We ran TASK on the (010) surface of MoCr in Cmmm (10.7 Å film) and found that its density of electronic states g(E) within roughly 0.2 eV on either side of the Fermi level is 0.813 states/eV per atom.

When Li incorporated on the Pd sublattice (Li_Pd) in tetragonal Pd-Tl compound PdTl₂ in I4/mcm, No. 140 (1 in 8) is calculated with DFT (r2SCAN), the energy of substitution is 0.0 eV.

We ran DFT (r2SCAN) on tetragonal Ta-V-Pd compound TaV₃Pd₄ in I4mm, No. 107 and found that its ΔHf is -0.2 eV/atom.

When a (10-10) film of ytterbium gold antimonide (YbAuSb) (about 8 Å thick) is calculated with DFT (PBEsol), the lattice parameter a is 4.656 Å, the unit-cell parameter b is 7.405 Å, the avg. NN distance rNN is 2.829 Å and the vertical height h between the lowest and highest atoms is 6.877 Å.

We ran r²SCAN+SOC on the (100) surface plane of orthorhombic Au-Ag compound AuAg₂ in Immm, No. 71 (5.7 Å film) (remark: doubtful) and found that its density of electronic states g(E) within roughly 0.2 eV on either side of the Fermi level is 0.357 states/eV per atom.

When monoclinic ordered Al₀.₂Ga₀.₈P₀.₄As₀.₆ in Cm, No. 8 is calculated with PET-OMAD-S+D3(BJ) (machine-learned potential), the volume is 21 Å³/atom.

When triclinic Rb₆Zn₃PTe₅ in P1̄, No. 2 (far pair) is calculated with DFT (r2SCAN), the net spin magnetisation per cell is 2 μ_B, the maximum atom-resolved spin moment is 0.447 μ_B and the pair interaction energy (negative = attractive) is 0.018 eV.

When the neutral As vacancy (V_As) in orthorhombic cesium gold arsenide (Cs₂AuAs) in Cmcm, No. 63 (32-atom cell, from the pure elements) is calculated with r²SCAN+D3(BJ)-ATM (remark: doubtful: it includes the strain energy of another functional's geometry), the ΔEf is 3.1 eV.

When the (100) surface plane of monoclinic Ti-W-Cu-Al compound Ti₂WCu₄Al in P2₁/m, No. 11 (11.6 Å film) is calculated with rev-vdW-DF2, the density of electronic states g(E) within roughly 0.2 eV on either side of the Fermi level is 0.927 states/eV per atom.

When orthorhombic ordered Sc₀.₅In₀.₅N in Pmc2₁, No. 26 is calculated with LAK, the conduction-band effective mass is 0.36 m0.

When a sheet of titanium zirconium tantalum selenide (TiZrTaSe₆) is calculated with WC, the WF is 5.1 eV.

We ran GAM on monoclinic ordered BeSiAs₀.₅P₁.₅ in C2, No. 5 and found that its volume is 17 Å³/atom.

We ran r²SCAN+rVV10 on the (010) surface plane of orthorhombic InGa₂N₂As in Imm2, No. 44 (5.4 Å film) (remark: doubtful) and found that its WF is 4.1 eV.

We ran hybrid DFT (HSE06) on Ni incorporated on the Ru sublattice (Ni_Ru) (13-fold site) in tetragonal niobium ruthenium silicide (NbRu₃Si₂) in P4/mmm, No. 123 (1 in 12) and found that its density of electronic states g(E) within roughly 0.4 eV on either side of the Fermi level is 0.338 states/eV per atom.

When the (010) surface plane of monoclinic tantalum niobium molybdenum phosphide (TaNbMoP₃) in Cm, No. 8 (6.5 Å film) is calculated with hybrid DFT (HSE06), the WF is 4.3 eV.

When Sb incorporated on the S sublattice (Sb_S) (next to 1 Hg and 3 Zn) in trigonal cadmium mercury zinc sulfide (Cd₂HgZn₃S₆) in P3m1, No. 156 (1 in 18) is calculated with N12 (remark: doubtful: the moment doesn't fit the electron count, so bands are partly filled on this k-mesh), the net spin magnetisation per cell is 0.556 μ_B and the maximum atom-resolved spin moment is 0.108 μ_B.

When Zn2YIn3Ge2N8 in C2 is calculated with hybrid DFT (HSE06) (remark: doubtful: it includes the strain energy of another functional's geometry), the ΔE_mix vs. I4̄2m ZnY₂GeN₄ and I4̄2m ZnIn₂GeN₄ is -6.13 meV atom⁻¹.

We ran DFT (r2SCAN) on the (001) surface plane of tetragonal scandium bismuth oxide (Sc₂BiO) in P4/nmm, No. 129 (8.3 Å film) and found that its surface energy per unit area is 0.5 J m-2.

We ran DFT (PBEsol) on the (110) surface plane of tetragonal Fe-Co-Pt-Ni compound FeCo₂Pt₅Ni₂ in P4/mmm, No. 123 (7.6 Å film) and found that its avg. NN distance rNN is 2.545 Å, its extent of the slab's atomic coordinates along the surface normal is 5.630 Å and its smallest interatomic separation is 2.514 Å.

We ran MACE-MPA-0 (machine-learned potential) on Ag incorporated on the In sublattice (Ag_In) (site 1 of 4) in tetragonal Ca-Y-In compound CaY₂In₉ in P4/mmm, No. 123 (1 in 18) and found that its energy of substitution is 0.2 eV.

We ran DFT (PBEsol) on orthorhombic Pd-Cu-Au compound Pd₃Cu₂Au₃ in Amm2, No. 38 and found that its volume is 15 Å³/atom.

We ran hybrid DFT (HSE06) on orthorhombic Ca-Nb-Ir-Pt compound CaNb₂IrPt in Fmm2, No. 42 and found that its computed band-gap energy is 0.0 eV.

When Mo incorporated on the Pd sublattice (Mo_Pd) (site 2 of 2) in orthorhombic Pd-Al compound Pd₂Al in Pnma, No. 62 (6.25% Mo) is calculated with hybrid DFT (HSE06), the density of electronic states g(E) within roughly 0.4 eV on either side of the Fermi level is 0.307 states/eV per atom.

We ran DFT (r2SCAN) on the (110) surface plane of tetragonal Ti-Ni compound Ti₃Ni₂ in P4/mmm, No. 123 (8.4 Å film) and found that its density of electronic states g(E) within roughly 0.2 eV on either side of the Fermi level is 0.852 states/eV per atom.

We ran DFT (PBEsol) on Ga incorporated on the Sn sublattice (Ga_Sn) in tetragonal Rh-Sn compound Rh₃Sn in I4/mmm, No. 139 (1 in 8) and found that its energy of substitution is -0.2 eV.

We ran hybrid DFT (HSE06) on the (110) surface plane of D03 Ta₃W (9.2 Å film) and found that its density of electronic states g(E) within roughly 0.2 eV on either side of the Fermi level is 0.809 states/eV per atom.

When the neutral La vacancy (V_La) in tetragonal La-Cu-Ga-Al compound La₂CuGa₄Al₃ in P4̄m2, No. 115 (30-atom cell, from the pure elements) is calculated with r²SCAN+rVV10 (remark: doubtful: it includes the strain energy of another functional's geometry), the ΔEf is 4.0 eV.

We ran DFT (r2SCAN) on Sb incorporated on the Sn sublattice (Sb_Sn) in a sheet of hafnium tin platinum selenide (HfSnPtSe₆) (1 in 4) and found that its ionization potential (IP) is 5.5 eV.

When monoclinic Fe-Co-Ga compound FeCo₆Ga₃ in P2₁/m, No. 11 is calculated with DFT (PBEsol), the vL (polycrystal) is 5.772 km/s, the transverse sound velocity vt of the polycrystalline aggregate is 2.896 km/s and the Debye temperature from elastic constants is 431.9 K.

When triclinic ordered Si₀.₅Sn₀.₅ in P1, No. 1 is calculated with DFT (PBEsol), the density of electronic states g(E) within roughly 0.4 eV on either side of the Fermi level is 0.114 states/eV per atom.

We ran DFT (PBEsol) on the neutral Zn vacancy (V_Zn) (site 1 of 2) in tetragonal Pd-Zn-Bi compound Pd₁₂Zn₃Bi in P4/mmm, No. 123 (32-atom cell) and found that its density of electronic states g(E) within roughly 0.4 eV on either side of the Fermi level is 0.788 states/eV per atom.

When the (001) surface plane of tetragonal Pt-Sn compound Pt₈Sn in I4/mmm, No. 139 (5.9 Å film) is calculated with DFT (r2SCAN), the density of electronic states g(E) within roughly 0.2 eV on either side of the Fermi level is 1.015 states/eV per atom.